A neutral Sc vacancy (next to 11 H) in Sc4H11F in Cm (32-atom cell) was studied in LDA, where its calculated highest occupied to lowest unoccupied eigenvalue gap equals 0.000 eV.

Bi substituting for Pb in MgPbF6 in R-3 (1 in 4) was studied in DD-RSH-CAM, where its calculated highest occupied to lowest unoccupied eigenvalue gap equals 4.307 eV, its net spin magnetisation per cell equals 1 μ_B and its maximum spin magnetic moment on a single atom equals 0.236 μ_B.

Nitrogen replacing oxygen (3-fold site) in H₂PbAlO₂F₃ in P-1 (substitution level 1/8) was studied in PBEsol, where its calculated highest occupied to lowest unoccupied eigenvalue gap equals 0.699 eV.

UIrGa₅ in P4/mmm was studied in HSE06, where its calculated highest occupied to lowest unoccupied eigenvalue gap equals 0.000 eV.

Bismuth replacing vanadium in MgVO₃ in Cmcm (substitution level 1/8) was studied in DD-PBE0, where its calculated highest occupied to lowest unoccupied eigenvalue gap equals 3.738 eV, its net spin magnetisation per cell equals 6 μ_B and its maximum spin magnetic moment on a single atom equals 0.807 μ_B.

Within HSE06, antimony replacing tin in MgTl₂SnTe₄ in I-42m (substitution level 1/4) (remark: doubtful) is found to have a calculated highest occupied to lowest unoccupied eigenvalue gap of 0.189 eV.

Within r²SCAN+D3(BJ), a neutral sulfur antisite on the tin site (next to 4 S and 2 Se) in ordered SnS₀.₇₅SeTe₀.₂₅ in Pm (24-atom host supercell) is found to have a calculated highest occupied to lowest unoccupied eigenvalue gap of 0.030 eV.

In3Al3As2Sb4 in Cm was studied in PBEsol, where its calculated highest occupied to lowest unoccupied eigenvalue gap equals 0.000 eV.

Gallium replacing vanadium in indium vanadate-III (substitution level 1/6) was studied in r²SCAN+D3(BJ)-ATM, where its calculated highest occupied to lowest unoccupied eigenvalue gap equals 1.264 eV.

A neutral vacancy on the phosphorus sublattice (site 3 of 5) in ordered Ta₀.₂₅Nb₀.₇₅P in P1 (32-atom host supercell) was studied in r²SCAN+SOC, where its calculated highest occupied to lowest unoccupied eigenvalue gap equals 0.000 eV.

A neutral sulfur antisite on the tungsten site in ordered W₀.₅Mo₀.₅S₀.₅Se₁.₅ in P2₁/m (24-atom host supercell) was studied in rVV10, where its calculated highest occupied to lowest unoccupied eigenvalue gap equals 0.000 eV.

Within LDA, bismuth replacing antimony in Ga₄GeSb₂Te in I-42m (substitution level 1/10) is found to have a calculated highest occupied to lowest unoccupied eigenvalue gap of 0.000 eV.

Within GFN1-xTB (tight binding), Ge4Si3 in I-4m2 is found to have a calculated highest occupied to lowest unoccupied eigenvalue gap of 0.119 eV.

An isolated sheet of Ta₂Te₂Se was studied in HISS, where its calculated highest occupied to lowest unoccupied eigenvalue gap equals 0.000 eV.

Within MS1, germanium replacing boron (site 1 of 2) in ordered In₀.₅Al₁.₅BAs₃ in P1 (substitution level 1/4) is found to have a calculated highest occupied to lowest unoccupied eigenvalue gap of 0.000 eV.

Phosphorus replacing germanium (next to 4 Si) in ordered Ge₀.₂₅Si₀.₇₅ in Pm (substitution level 1/8) was studied in GFN1-xTB (tight binding), where its calculated highest occupied to lowest unoccupied eigenvalue gap equals 0.000 eV.